formula  case  theory  pair binding energy for (Lu(Hf)-Nb(Hf))^{0} from Lu(Hf)^{-} + Nb(Hf)^{+} (isolated defects minus complex) [eV]  pair binding energy for (Lu(Hf)-Nb(Hf))^{-} from Lu(Hf)^{-} + Nb(Hf)^{0} (isolated defects minus complex) [eV]  pair binding energy for (Lu(Hf)-Nb(Hf))^{2-} from Lu(Hf)^{-} + Nb(Hf)^{-} (isolated defects minus complex) [eV]
monoclinic hafnia  defect pair of Nb on the Hf site and Lu on the Hf site  r2SCAN  0.32  0.07  -0.17